First-principles data

C on O's site in a stack of monoclinic HfO2(010) between TiN(001) electrodes with 3.7 more O per nm² (2.2 Å from the electrode's outer plane at interface 1, at a site bonded to 2 Hf + 1 Ti, 9.4×10¹³ per cm²) was studied in LAK (remark: one site in one model; only its sign was checked against measurements), where its ΔSBH for electrons (positive = increase in effective work function) equals 0.25 eV.